Calculated properties

ωB97X-D3(BJ) predicts that the gas-phase ligand exchange Ta(CH3)4Cl + Al(CH3)3 → Ta(CH3)5 + Al(CH3)2Cl has a length of the reacting Ta–Cl bond in the first reactant of 2.36 angstrom, a Mayer's bond order for the reacting tantalum-chlorine bond in the first-listed reactant of 1.06, a Hirshfeld stockholder charge of the first reactant's tantalum atom of 0.72 e, a separation between the Al and C atoms of the second reactant's reacting bond of 1.96 angstrom, a Mayer bond order of the reacting Al-C bond in the second reactant of 1.05 and a Hirshfeld atomic charge q(Al) in the second reactant of 0.59 e.